{"compound": "FrLiTe", "space_group": "P4/nmm", "method": "DFT-PBEsol", "computed energy gap [eV]": 1.87}
{"compound": "H6KRhSr", "space_group": "F-43m", "system": "(110)-oriented surface, thickness t = 8.1 Å", "method": "HISS", "computed energy gap [eV]": 4.76}
{"compound": "MgOsO4", "system": "(010) film, about 13 Å thick ({110} on the underlying tetragonal axes), with Se for the outermost O", "method": "DFT-HSE06", "computed energy gap [eV]": 0.00}
{"compound": "MoSeTe", "space_group": "P63mc", "system": "sheet, 2 layers", "method": "evGW0@r2SCAN", "computed energy gap [eV]": 1.20}
{"compound": "AlNi4", "system": "slab cut parallel to the (001) plane, thickness ~7 Å, Ga replacing the outermost Al atoms", "method": "DFT-HSE06", "computed energy gap [eV]": 0.00}
{"compound": "Ba2P2Sn", "space_group": "P21/c", "method": "r2SCAN0", "computed energy gap [eV]": 1.42}
{"compound": "H2I4KRb", "space_group": "I422", "method": "PBEsol0", "computed energy gap [eV]": 5.37}
{"compound": "magnesium orthogermanate (Mg2GeO4)", "space_group": "Fddd", "method": "DFT-HSE06", "computed energy gap [eV]": 5.02, "lab value": "Mg2GeO4 (spinel, Fd-3m): optical gap 5.1 eV (film, spectroscopic ellipsometry)"}
{"compound": "rubidium difluoroiodate (RbIO2F2)", "space_group": "Pca21", "system": "(100)-oriented surface, thickness t = 8.4 Å", "method": "DFT-HSE06", "computed energy gap [eV]": 5.68}
{"compound": "perovskite LuGaO3", "space_group": "Pnma", "method": "DFT-r2SCAN", "computed energy gap [eV]": 4.71}
{"compound": "AgCuSb", "space_group": "P4/nmm", "system": "(100)-oriented surface, thickness t = 12.5 Å", "method": "DFT-HSE06", "computed energy gap [eV]": 0.00}
{"compound": "C2Ge2Si3Sn", "space_group": "Fmm2", "method": "DFT-r2SCAN", "computed energy gap [eV]": 0.00}
{"compound": "Pd10SeS", "space_group": "P-1", "method": "DFT-HSE06", "computed energy gap [eV]": 0.00}
{"compound": "ClF6Rb", "space_group": "R-3", "method": "DFT-HSE06", "computed energy gap [eV]": 4.72}
{"compound": "GaPt3Sc4", "space_group": "R-3m", "method": "DFT-HSE06", "computed energy gap [eV]": 0.00}
{"compound": "Ag4Al5", "space_group": "P-1", "method": "mTASK", "computed energy gap [eV]": 0.00}
{"compound": "pyrochlore Sc2Si2O7", "space_group": "Fd-3m", "method": "DD-RSH-CAM", "computed energy gap [eV]": 7.35}
{"compound": "Bi2Nb4Si", "system": "slab cut parallel to the (100) plane, thickness ≈ 10 Å, indices referred to the ordered cell, Ta substituted for the outermost Nb", "method": "HSE03", "computed energy gap [eV]": 0.00}
{"compound": "BaGeSi", "space_group": "P213", "method": "DFT-HSE06", "computed energy gap [eV]": 0.44}
{"compound": "NaPSe3", "space_group": "C2/m", "system": "(010)-oriented surface, thickness t = 7.7 Å", "method": "DFT-HSE06", "computed energy gap [eV]": 2.07}
{"compound": "Co2FeNi2Pt5", "space_group": "P4/mmm", "method": "DFT-r2SCAN", "computed energy gap [eV]": 0.00}
{"compound": "HgZnSSe", "space_group": "R3m", "system": "(11-20) surface, 8.1 Å film", "method": "DFT-HSE06", "computed energy gap [eV]": 2.09}
{"compound": "Al2Ni2Y", "space_group": "I4/mmm", "system": "(100)-oriented surface, thickness t = 7.9 Å", "method": "r2SCAN+rVV10", "computed energy gap [eV]": 0.00}
{"compound": "AlCu2", "space_group": "I41/amd", "system": "(001)-oriented surface, thickness t = 16.7 Å", "method": "DFT-HSE06", "computed energy gap [eV]": 0.00}